ordered Hg0.2Cd0.8S0.2Te0.8 [R3m] by HSE → V/N 33.3 A^3/atom
LaTiTaO6 [P-31c] by G0W0+BSE (remark: doubtful) → binding energy of the first direct exciton 0.837 eV, E_opt (first bright exciton) 4.746 eV, refractive index at 589 nm including excitonic effects 2.197
MgAl2SiO6 [R-3] by r²SCAN+D3(BJ) → mh* (harmonic average over directions) 1.951 m_e
ZnPSeS2 [C2/m] by r²SCAN+D4 → computed Eg (direct) 2.523 eV
LaBiO4 [I41/a] by MS-B86bl → electron band mass 0.47 m_e
Ba2Mg2As2O [I4/mmm] by TASK → electron band mass 0.28 m_e
Sr2F2ClBr [P4mm] by WC → computed VBM–CBM gap 5.39 eV
LiCuAl2S4 [I-4], fixed LiCuAl2Se4 cell by HSE → computed VBM–CBM gap 3.13 eV
CsYHgBr6 [P312], at 1 gigapascals by GGA-PBEsol → computed Eg (direct) 1.976 eV
ordered Ba2Sb0.5P0.5 [Cmcm] by r²SCAN+SOC → V/N 39.8 A^3/atom
Zr4V2C3 [P31m] by HSE → E_form -0.53 eV atom⁻¹
HfAu2Al [P63/mmc] by GGA-PBEsol → DOS within ~0.2 eV of EF 0.436 states/eV per atom, Voigt–Reuss–Hill shear modulus 56.48 GPa, Young's modulus (Voigt–Reuss–Hill average) 151.4 GPa, elastic tensor component C11 229.2 GPa, elastic tensor component C12 132.5 GPa, elastic tensor component C13 111.1 GPa